Calculated properties

With r2SCAN meta-GGA, we obtain for Zr3Rh4Cu [Pmmm] a unscreened plasma energy of free electrons of 4.19 eV, a least unscreened plasma energy over polarisations of 3.51 eV, a lowest plasmon of 12.25 eV, a sunlight absorbed by an opaque piece of 46 %, a daylight through a 10 nm film of 19 % and a width of hyperbolic range of 0.00 eV.
With r2SCAN meta-GGA, we obtain for KCdIn6 [P4/mmm] a computed band gap of 0.0 eV.
Calculations on Sn2VF6 [C2/c] with r2SCAN+U shifted to the HSE06 gap yield a refractive index at long wavelengths of 1.81, an electronic permittivity of 3.28, a refractive index at 589 nm of 1.88, a birefringence at long wavelengths of 0.026, a birefringence at 589 nm of 0.053 and an onset of direct absorption at 1 per μm of 2.71 eV.
With r2SCAN meta-GGA, we obtain for CrFeIr6 [P-6m2] a computed band gap of 0.0 eV.
With r2SCAN meta-GGA, we obtain for Pd5Pt [C2/m] a plasma frequency of 6.08 eV, a rms Fermi velocity of 3.89 ×10⁵ m/s, a resistivity times mean free path of 6.67 ×10⁻¹⁶ Ω m², a lowest plasma frequency of 5.81 eV, a highest plasma frequency of 6.21 eV and a resistivity times mean free path along best axis of 6.30 ×10⁻¹⁶ Ω m².
With r2SCAN+rVV10, we obtain for Y8Si3PTe3 [R-3m] a mean Bader basin volume (Y) of 19.3 Å³, a mean Bader basin volume (Si) of 36.4 Å³, a mean Bader basin volume (P) of 32.4 Å³ and a mean Bader basin volume (Te) of 41.4 Å³.
Calculations on Ni2IrCu2Zn2 [C2/m] with r2SCAN meta-GGA yield a plasma frequency of 4.20 eV, a rms Fermi velocity of 4.19 ×10⁵ m/s, a resistivity times mean free path of 13.1 ×10⁻¹⁶ Ω m², a lowest plasma frequency of 3.31 eV, a highest plasma frequency of 4.80 eV and a resistivity times mean free path along best axis of 10.9 ×10⁻¹⁶ Ω m².
Calculations on AgSe5 [Cc] with r2SCAN+rVV10 yield a nearest neighbours (Se–Se) of 2.33 Å and a nearest neighbours (Ag–Se) of 2.56 Å.
Calculations on Sr2Pd4InGe3 [P-4m2] with r2SCAN meta-GGA yield an interband ε2 (3 eV) of 4.6 and an interband ε2 (5 eV) of 6.1.
With r2SCAN+rVV10, we obtain for AcSeS [P21/c] a distance to the next valence band of 0.00 eV.
Calculations on Rb2LiNp2Se6 [C2/m] with r2SCAN+rVV10 yield a largest spin moment within a sphere of 2.83 μB.
Calculations on Ta4Mn2N [Fd-3m] with r2SCAN meta-GGA yield a formation energy of -0.5 eV per atom.
With r2SCAN+rVV10, we obtain for ZnSn4Sb5 [R3m] a states at the Fermi level of 0.26 per eV per atom.
With r2SCAN meta-GGA, we obtain for MgRhIrSn [F-43m] an electrons per atom (filled shells, Rh 4d) of 8.6, a band centre from the Fermi level (filled shells, Rh 4d) of -2.94 eV, an electrons per atom (filled shells, Ir 5d) of 8.4, a band centre from the Fermi level (filled shells, Ir 5d) of -3.14 eV, an electrons per atom (filled shells, Sn 5s) of 1.3 and a band centre from the Fermi level (filled shells, Sn 5s) of -9.22 eV.
With r2SCAN meta-GGA, we obtain for Al2Si2O7 [C2/m] a field gradient Vzz (Al) of 2.30 ×10²¹ V/m², a field gradient's asymmetry (Al) of 0.20, a quadrupole coupling size (Al) of 8.16 MHz, a highest NQR line (Al) of 2.43 MHz, a field gradient Vzz (Si) of 2.32 ×10²¹ V/m² and a field gradient's asymmetry (Si) of 0.03.
Calculations on K2UTcO6 [Fm-3m] with r2SCAN meta-GGA yield an electron density of states mass of 46 m_e, an effective density of conduction states at 300 K of 7.9e+21 per cm³, a distance to the next conduction band of its spin of 0.00 eV, a hole mass of 0.98 m_e, a hole density of states mass of 2.2 m_e and an effective density of valence states at 300 K of 8e+19 per cm³.
With r2SCAN with spin–orbit coupling, we obtain for C6H12N2O8S2 [P-1] a valence spin splitting of 0.00 meV, a valence spin splitting coefficient α of 0.00 eV Å, a conduction spin splitting of 0.00 meV and a conduction spin splitting coefficient α of 0.00 eV Å.
With r2SCAN+rVV10, we obtain for Ba2CaAl2Sb4 [C2/m] an elastic constant (C46) of 1.9 GPa.
Calculations on PdRhTiSe4 [Cm] with r2SCAN meta-GGA yield a states at the Fermi level of 0.52 per eV per atom.
Calculations on RaNiCm2O5 [Immm] with r2SCAN+U yield an electron density of states mass of 1.0 m_e, an effective density of conduction states at 300 K of 2.5e+19 per cm³, a distance to the next conduction band of its spin of 0.44 eV, a hole mass of 3.2 m_e, a hole density of states mass of 3.3 m_e and an effective density of valence states at 300 K of 1.5e+20 per cm³.
With r2SCAN+rVV10, we obtain for Cu5SbCl12 [C2/m] an electron mass (along b) of 16 m_e and an electron mass (at 2° from c) of 19 m_e.
With r2SCAN meta-GGA, we obtain for Ta2CuAu [P4mm] an interband ε2 (0.5 eV) of 47, an interband ε2 (0.75 eV) of 32, an interband ε2 (1 eV) of 27, an interband ε2 (1.25 eV) of 21, an interband ε2 (1.5 eV) of 23 and an interband ε2 (2 eV) of 24.
With HSE06 hybrid DFT, we obtain for Sr6Ru3O14 [P3] a computed band gap of 1.1 eV.
Calculations on C12H14CoN4O6 [P-1] with r2SCAN+rVV10 yield a computed band gap of 1.5 eV.
Calculations on CaLa4Pt4 [I4/m] with r2SCAN meta-GGA yield an elastic constant (C16) of 6.9 GPa.
Calculations on MoCo2Ru [P4/mmm] with r2SCAN meta-GGA yield a largest spin moment within a sphere of 1.33 μB, a mean spin splitting in the top 1 eV of filled states of 0.137 eV, a mean spin splitting in the bottom 1 eV of empty states of 0.16 eV, a largest spin polarisation of a current of 9 % and a best other order less best altermagnet of 8.4 meV per magnetic atom.
Calculations on YPt5Ga2 [Immm] with r2SCAN meta-GGA yield a nearest neighbours (Pt–Ga) of 2.41 Å and a nearest neighbours (Y–Ga) of 3.17 Å.
Calculations on Ti5CoPd4 [Pmm2] with r2SCAN meta-GGA yield a formation energy of -0.5 eV per atom.
Calculations on Y2NiSn [P21/m] with r2SCAN meta-GGA yield a width of hyperbolic range of 0.00 eV and a mean interband ε2 from 800 to 2500 nm of 29.
Calculations on Mg5InAl [C2/c] with r2SCAN meta-GGA yield an absorption of a small sphere in water (400 to 700 nm) of 5.8 μm²/μm³ and an absorption of a small sphere in water (700 to 1350 nm) of 1.8 μm²/μm³.
Calculations on Ca2AlO4 [I4/mmm] with r2SCAN meta-GGA yield a formation energy of -3.0 eV per atom.
With r2SCAN meta-GGA, we obtain for Ti2NbPtN [P4/mmm] a mean Bader charge (Ti) of 1.49 e, a mean Bader charge (Nb) of 1.34 e, a mean Bader charge (Pt) of -2.36 e and a mean Bader charge (N) of -1.95 e.